Calculated properties

Formula	Space group	System	Method	Remark	EA [eV]
BiS3Sb3Te3	Cm, monoclinic	2D sheet, N = 2 layers	PBE+D3(BJ)	doubtful	4.08
vacancy-ordered double perovskite cesium tin(IV) chloride	-	(111)-oriented surface, 6.0 Å thick layer	HSE06@PBE	-	3.52
ordered In0.5Al0.5P0.5Sb0.5	R3m, rhombohedral	(11-20)-oriented surface, 10.8 Å thick layer	HSE06@PBE	-	3.93
matlockite-type BrFSr	P4/nmm, tetragonal	(100)-oriented surface, 10.5 Å thick layer	PBE	-	1.60